Calculated properties

PBE+D3(BJ) run on Ga4S3Se3 (space group P2/m) (remark: doubtful) finished: electronic density of states near the Fermi level (within about 0.2 eV) = 0.150 states/eV per atom